- cubic Co-Al-Ga compound Co4Al3Ga5 (P-43m): SCAN density of states within about 0.4 eV of the Fermi level 0.593 states/eV per atom
- Y4BiAsTe2 (P2/m), neutral As vacancy, 32-atom cell: r2SCAN meta-GGA density of states within about 0.4 eV of the Fermi level 0.444 states/eV per atom
- tetragonal hafnium titanium niobium nitride HfTi5Nb2N8 (I4/mmm): r2SCAN meta-GGA density of states within about 0.4 eV of the Fermi level 0.446 states/eV per atom
- Y2IrRh3Ge4 (C222): TM density of states within about 0.4 eV of the Fermi level 0.457 states/eV per atom
- tetragonal molybdenum phosphide Mo3P (I-42m), selenium dopant on a phosphorus site, 25% Se-doped: HSE06 hybrid DFT density of states within about 0.4 eV of the Fermi level 0.555 states/eV per atom
- tetragonal Eu-Cu-Ga compound EuCu2Ga2 (P4/nmm): DFT (PBEsol) density of states within about 0.4 eV of the Fermi level 1.687 states/eV per atom, spin polarisation near the Fermi level 68.18 %, largest spin moment on one atom 6.695 μB
- tetragonal Mg-Y-Sc compound MgYSc4 (P4/mmm): DFT (PBEsol) density of states within about 0.4 eV of the Fermi level 1.546 states/eV per atom
- orthorhombic TiHfCN (Pmm2), bismuth dopant on a titanium site (next to 2 C and 4 N), 1 out of 8: r2SCAN meta-GGA density of states within about 0.4 eV of the Fermi level 0.242 states/eV per atom
- tetragonal zirconium indium nitride ZrInN2 (P4/nmm): HSE06 hybrid DFT density of states within about 0.4 eV of the Fermi level 0.138 states/eV per atom
- rhombohedral titanium tantalum niobium carbide TiTaNb2C3 (R3m), neutral titanium monovacancy, 28 atoms/cell: DFT (PBEsol) density of states within about 0.4 eV of the Fermi level 0.391 states/eV per atom
- triclinic Y-Ru-Al compound YRuAl11 (P-1), neutral interstitial nitrogen, 26 atoms/cell: DFT-LDA density of states within about 0.4 eV of the Fermi level 0.378 states/eV per atom
- cubic Ti-Fe-Ir compound TiFe2Ir (F-43m): r2SCAN meta-GGA density of states within about 0.4 eV of the Fermi level 0.394 states/eV per atom, spin polarisation near the Fermi level -5.01 %, largest spin moment on one atom 3.061 μB